DFT results

Crystal  Symmetry  Theory  Energy separation between the two highest valence bands [eV]
RbCdRhBr6  P312, trigonal  r2SCAN+rVV10  0.01
Mo2O4(P2O7)  Pnma, orthorhombic  r2SCAN  0.00
Zn3OF4  Cc, monoclinic  r2SCAN  0.04
Y4N2S3  Pnnm, orthorhombic  r2SCAN  0.00
RbScSnBr6  P312, trigonal  r2SCAN+rVV10  1.09
C6H5N2O6Rb  P2_1/c, monoclinic  r2SCAN+rVV10  0.00
calcium dihydrogen pyrophosphate  C2/c, monoclinic  r2SCAN  0.00
Pb3(AsO4)2  P21/c  r2SCAN  0.00
Li3Pm2YTe6  C2/m  r2SCAN+rVV10  0.02
BaHfV2O8  P-3m1, trigonal  r2SCAN  0.11
Rb3OBr  Pm-3m, cubic  r2SCAN+rVV10  0.00
SrPtPoO6  P312, trigonal  r2SCAN  0.05
C26H16N4O4  P-1, triclinic  r2SCAN+rVV10  0.03
disodium tin hexahydroxide  R-3, rhombohedral  r2SCAN+rVV10  0.16
K4BaH6  Cmcm, orthorhombic  r2SCAN  0.00
TlHCl2  I4/mcm, tetragonal  r2SCAN+rVV10  0.48
LiVCoGa  F-43m, cubic  r2SCAN  1.22
RbAgGeF6  P312, trigonal  r2SCAN  0.00
RbAg2PS4  I-42m, tetragonal  r2SCAN  0.79
Y3AgSiS7  P63  r2SCAN  0.00
K2LiBS3  C2, monoclinic  r2SCAN  0.10
RbLu(SeO4)2  P-3, trigonal  r2SCAN  0.00
RbNaSn2Br6  R3, rhombohedral  r2SCAN+rVV10  1.89
Li2(NH3)8Te2  P-1, triclinic  r2SCAN+rVV10  0.00